r2SCAN gives an unsupported (001) film with a thickness of 1.17 nm, made of tetragonal TaAs (tantalum monoarsenide) (I4_1md, #109) (8 atomic layers, unlike faces with the top one Ta-terminated, with 8.4 F atoms/nm² adsorbed in an ordered layer on the top face, 300 K, current along the less conductive in-plane <100> axis, by projection on atomic spheres) a fraction of the ballistic conductance carried by the adsorbed F atoms of 2.1 %, a ballistic conductance projected onto layer 1 from the top (Ta), normalised to the total of 25.6 %, a ballistic conductance projected onto layer 2 from the top (As), normalised to the total of 2.5 %, a ballistic conductance projected onto layer 3 from the top (Ta), normalised to the total of 20.5 %, a ballistic conductance projected onto layer 4 from the top (As), normalised to the total of 2.1 % and a ballistic conductance projected onto layer 5 from the top (Ta), normalised to the total of 11.7 %.
r2SCAN gives an unsupported (001) film with a thickness of 3.14 nm, made of orthorhombic IrSi (iridium monosilicide) (Pnma, #62) (40 atomic layers, both faces Si-terminated and cut 0.89 Å above the next Ir layer, 300 K, current along [010], by projection on atomic spheres) a ballistic conductance projected onto layer 1 from the top (Si), normalised to the total of 1.1 %, a ballistic conductance projected onto layer 2 from the top (Ir), normalised to the total of 3.7 %, a ballistic conductance projected onto layer 3 from the top (Ir), normalised to the total of 7.1 %, a ballistic conductance projected onto layer 4 from the top (Si), normalised to the total of 0.6 %, a ballistic conductance projected onto layer 5 from the top (Si), normalised to the total of 0.5 % and a ballistic conductance projected onto layer 6 from the top (Ir), normalised to the total of 3.4 %.